When ordered ZnSe0.8S0.2 in R3m is calculated with HSE06, the net spin moment is 0.0 μB/atom. When TiWC2 in R-3m is calculated with r2SCAN, the net spin moment is 0.0 μB/atom. When Y2O2(CO3) in Cmcm is calculated with r2SCAN, the net spin moment is 0.0 μB/atom. When ReCo7Pd24 in Pm-3m is calculated with r2SCAN, the net spin moment is 0.7 μB/atom. When Mg2Al2S5 in P-3m1 is calculated with r2SCAN+rVV10, the net spin moment is 0.0 μB/atom. When CsYHgS3 in Cmcm is calculated with HSE06+D3, the net spin moment is 0.0 μB/atom. When Cr11Ru4 in P4_2/mnm is calculated with r2SCAN, the net spin moment is 0.0 μB/atom. We ran r2SCAN on CdGeN2 in Pmc21 and found that its net spin moment is 0.0 μB/atom. When Sc3AlO6 in Ia-3 is calculated with r2SCAN+rVV10, the net spin moment is 0.0 μB/atom. We ran HSEsol on Tl24SrZn7Cl40 in I-4m2 and found that its net spin moment is 0.0 μB/atom. We ran r2SCAN on LaAuPb in P6_3/mmc and found that its net spin moment is 0.0 μB/atom. When Cu3BeS4 in I-42m is calculated with r2SCAN, the net spin moment is 0.0 μB/atom. We ran r2SCAN on Ta4Nb2Fe7 in R-3m and found that its net spin moment is 0.0 μB/atom. We ran HSE06 on In11TiW12O48 in Cmmm (remark: the magnetic order is undecided) and found that its net spin moment is 0.0 μB/atom. When Gd2MnAl4Si2 in I4/mmm is calculated with r2SCAN (remark: the magnetic order is undecided), the net spin moment is 1.4 μB/atom. When BaSO4 in Pnma is calculated with HSE06, the net spin moment is 0.0 μB/atom. When Hf4C3 in C2/m is calculated with r2SCAN, the net spin moment is 0.0 μB/atom. We ran r2SCAN on ScFeGa5 in P4/mmm and found that its net spin moment is 0.0 μB/atom. We ran r2SCAN on Ta24W7Pt in Fm-3m and found that its net spin moment is 0.0 μB/atom. We ran r2SCAN+rVV10 on Cu4MnSe4 in I-42m and found that its net spin moment is 0.4 μB/atom. We ran r2SCAN on Nd2NCl2F in Ibam (remark: 4f moments left out) and found that its net spin moment is 0.0 μB/atom. We ran r2SCAN on SrCdGeS4 in Ama2 and found that its net spin moment is 0.0 μB/atom. We ran r2SCAN on Sc2Cu2In in P4/mbm and found that its net spin moment is 0.0 μB/atom. We ran PBE0 on Y3InO6 in R-3 and found that its net spin moment is 0.0 μB/atom.